Calculated properties

Calculations on the (Zr_Hf + Ti_Hf) complex in HfO2 (Pca21) (charge -1, spin 1/2, about C1 symmetry, nucleus: O with 1 Ti at 2.03 Å, 1 Hf at 2.11 Å and 1 Zr at 2.11 Å, 2.03 Å from the atom with the most spin) with DD-PBE0 on HSE06 geometries (remark: the electron may be partly the host's own) yield a ¹⁷O A_iso of 3.74 MHz, a uniaxial hyperfine constant b of the oxygen-17 nucleus (A∥ = a + 2b) of -1.60 MHz, a ¹⁷O nuclear quadrupole coupling e²Qq/h of 1.88 MHz and a site spin magnetisation (Voronoi-cell integration) of 0.012 electrons.

Calculations on a regular Si–Si bond with 2 extra F near the interface of SiO2 on Si0.75Ge0.25(001) strained to the silicon lattice (within Si0.75Ge0.25, 1.6 Å from interface no. 1) with HSE06 (remark: one site in one model; its depth differs with its charge) yield a net magnetic moment (spin only) in charge state 0 of 0.00 μB.